Calculated properties

Task: estimate the RPBE//r2SCAN+rVV10 result for the etch step (*O)2Si(OH)2 + H2O(g) + H2O(g) → (*O)Si(OH)3 + *OH + H2O(g) (H2O breaking the Si-O back bond, with a second H2O as the proton's relay; once the site has reacted with 1 H2O) on α-quartz SiO2(10-10) surface with 7.6 vicinal Si-OH groups per nm² (cell area 1.31 nm²) (remark: not checked against measurements; a better way to the gas may need less).
Answer: desorption energy of the gaseous product 0.02 eV

Q: What does LAK on r2SCAN geometries give for an O atom (neighbours Ga at 1.93 Å (which has 3 O), Ga at 1.93 Å (6 O), In at 2.19 Å (6 O); 3.29 Å from the defect) at an O vacancy with one H 3.2 Å away (charge -1; as H on metal; the missing O was bonded to 3 In and 1 Ga; the metals nearest to the vacant site are Ga at 1.7 Å, In at 1.8 Å, In at 2.5 Å, Ga at 3.6 Å and Ga at 3.7 Å) in amorphous In-Ga oxide (In:Ga = 1:1) (remark: such values missed their lab check; a learned potential made the glass; metals trap two of the electrons, and in HSE06 such forms are almost never as stable as charge +1)?
A: The quadrupole coupling C_Q of ¹⁷O is -2.17 MHz and the field-gradient asymmetry η is 0.81.

Q: What does HISS give for P on Si's site near the interface of nitrided SiO2 on the polar faces of 4H-SiC (3.3 Å into the 4H-SiC from interface 1, the Si face, (0001), of 4H-SiC against nitrided SiO2) (remark: one site in one model; a metastable level in HSE06; the same calculation in HSE06 missed its lab check)?
A: The transition level above valence band of 4H-SiC (+1/0) is 3.57 eV and the transition level above valence band of 4H-SiC (0/-1) is 3.38 eV.

Q: What does r2SCAN on r2SCAN+rVV10 geometries give for a C atom (in a molecule with no bond to the surface; bonded to 2 H, N and C; one of 8 alike) of intact adsorbed Hf(NEt2)4 on Si3N4(0001) (β phase, NH2: 6.0 nm⁻², NH: 6.0 nm⁻²) (at a coverage of 0.67/nm²)?
A: The Bader charge of C (ground state) is 0.43 e, the Bader charge of C (with the core hole, counting its charge) is -0.74 e, the adsorbate's gain of Bader electrons with the core hole (which overstates the charge transfer) is 0.05 and the range of the initial-state C 1s shifts over the like atoms (highest less lowest) is 0.47 eV.